We ran hybrid DFT (HSE06) on the orthorhombic LaBi₂Sb₂(1 1 0) surface (Cmcm) (8.8 Å thick) and found that its density of states within about 0.2 eV of the Fermi level is 0.479 states/eV per atom.

We ran DFT (PBEsol) on tetragonal CaCu₄Zn₄ (I4/m) and found that its density of states within about 0.2 eV of the Fermi level is 0.370 states/eV per atom.

We ran hybrid DFT (HSE06) on tetragonal Y₃ScIr₄ (P4/mmm) (remark: doubtful) and found that its density of states within about 0.2 eV of the Fermi level is 0.240 states/eV per atom.

When tetragonal Ti₃Ag (P4/nmm) is calculated with hybrid DFT (HSE06), the density of states within about 0.2 eV of the Fermi level is 0.761 states/eV per atom.